the reactant complex of the gas-phase reaction HfCp2Cl2 + HOSiH2OSiH2OH → Hf(OSiH2OSiH2OH)CpCl2 + CpH (singlet; path: direct proton transfer from the second OH; second reactant: a molecular model of a pair of neighbouring silanols; surface modeled: silica) was studied in ωB97X-D3(BJ), where its H–C Mayer BO (bond made in the reaction) equals 0.00, its d(H–O) for the bond formed by the reaction equals 3.88 Å and its H–O Mayer BO (bond made in the reaction) equals 0.00.